MoNi6Si (space group Fm-3m) by DFT (r2SCAN) -> E_f -0.11 eV per atom
ScSb5O14 (space group P-1) by hybrid DFT (HSE06) -> calculated smallest valence-to-conduction band separation at the same k-point 2.91 eV